Crystal & Space group & System & Method & Result & experiment \\
\hline
FeCo9 & P-6m2, hexagonal & ε_[1-100] = +1.5%, uniaxial & GGA-PBE & cell length a 2.513 Å; cell length c 20.25 Å; crystallographic density Dx 8.889 g/cm3; average nearest-neighbor distance ⟨dNN⟩ 2.465 Å; shortest center-to-vertex distance in the Co coordination polyhedron 2.460 Å; maximum distance from Co to its first-shell neighbors 2.559 Å & - \\
YNbCoAu & Amm2, orthorhombic & under 12 GPa pressure & r²SCAN & cell length a 4.072 Å; unit-cell edge length b 3.234 Å; cell length c 10.48 Å; crystallographic density Dx 10.53 g/cm3; average nearest-neighbor distance ⟨dNN⟩ 2.607 Å; shortest center-to-vertex distance in the Co coordination polyhedron 2.544 Å & - \\
tin monocarbide & P3m1, trigonal & under 4.5 GPa pressure & GGA-PBE & cell length a 3.554 Å; cell length c 14.53 Å; crystallographic density Dx 6.829 g/cm3; average nearest-neighbor distance ⟨dNN⟩ 2.176 Å; average nearest-neighbor distance at the 4-coordinate Sn site 2.177 Å & - \\
Hf6Ni7Ga16 & Fm-3m & - & GGA-PBE & cell length a 12.07 Å & - \\
Mn2CoNi & Pmmm, orthorhombic & biaxial ε∥ = -1.2%, (010) plane & GGA-PBE & cell length a 2.481 Å; unit-cell edge length b 3.586 Å; cell length c 4.968 Å; crystallographic density Dx 8.546 g/cm3; average nearest-neighbor distance ⟨dNN⟩ 2.464 Å; shortest center-to-vertex distance in the Co coordination polyhedron 2.481 Å & - \\
δ′-niobium mononitride & - & biaxial ε∥ = +1.6%, (0001) plane & GGA-PBEsol & cell length a 3.005 Å; cell length c 5.456 Å; crystallographic density Dx 8.322 g/cm3; average nearest-neighbor distance ⟨dNN⟩ 2.207 Å; shortest center-to-vertex distance in the N coordination polyhedron 2.207 Å; maximum distance from N to its first-shell neighbors 2.207 Å & unstrained NbN (phase not stated): density 8.4 g/cm³ (298 K); unstrained NbN (δ (NbN II), hexagonal, P63/mmc): a = 2.968, c = 5.535 Å (X-ray powder diffraction) \\
CsCrSe2O6 & P63mc, hexagonal & - & PBE+U & cell length a 5.533 Å; cell length c 13.95 Å & - \\
Al2SbBi & Pm, monoclinic & ordering with Pm symmetry, 44% of pairs unlike & GGA-PBEsol & cell length a 7.654 Å; unit-cell edge length b 4.429 Å; cell length c 10.83 Å; crystallographic density Dx 5.219 g/cm3; average nearest-neighbor distance ⟨dNN⟩ 2.691 Å; β (conventional cell) 90.07 degrees & - \\
Sc3Fe2Si3 & Cmcm, orthorhombic & - & LDA & cell length a 3.877 Å; unit-cell edge length b 9.723 Å; cell length c 12.65 Å; crystallographic density Dx 4.610 g/cm3; average nearest-neighbor distance ⟨dNN⟩ 2.428 Å; shortest center-to-vertex distance in the Si coordination polyhedron 2.221 Å & - \\
PtCuSn2 & P-3m1 & - & GGA-PBEsol & cell length a 4.128 Å; cell length c 5.210 Å; crystallographic density Dx 10.71 g/cm3; average nearest-neighbor distance ⟨dNN⟩ 2.658 Å; shortest center-to-vertex distance in the Cu coordination polyhedron 2.605 Å; maximum distance from Cu to its first-shell neighbors 2.711 Å & - \\
ZnSbAsO & P4/nmm, tetragonal & under 6 GPa pressure & r²SCAN & cell length a 3.831 Å; cell length c 8.707 Å; crystallographic density Dx 7.228 g/cm3; average nearest-neighbor distance ⟨dNN⟩ 2.374 Å; shortest center-to-vertex distance in the O coordination polyhedron 2.248 Å; maximum distance from O to its first-shell neighbors 2.248 Å & - \\
ScGa2AlN4 & P3m1, trigonal & - & GGA-PBE & cell length a 3.266 Å; cell length c 10.56 Å; crystallographic density Dx 4.553 g/cm3; average nearest-neighbor distance ⟨dNN⟩ 1.964 Å; shortest center-to-vertex distance in the N coordination polyhedron 1.890 Å; maximum distance from N to its first-shell neighbors 2.149 Å & - \\